At the r2SCAN meta-GGA level, Ni3IrGe2Si2 (space group No. 6) ([001] axis strained uniaxially by -1.2%) shows a density of electronic states g(E) within roughly 0.2 eV on either side of the Fermi level of 0.273 states/eV per atom, a total energy per atom referenced to zero strain of 1.077 meV atom⁻¹ and a uniaxial tensile stress (negative in compression) of -2.150 GPa. At the GAM level, CoW4Nb5 (space group No. 123) (under biaxial strain of -1.5% in the (100) plane) (remark: not the ground state; doubtful) shows a density of electronic states g(E) within roughly 0.2 eV on either side of the Fermi level of 0.793 states/eV per atom.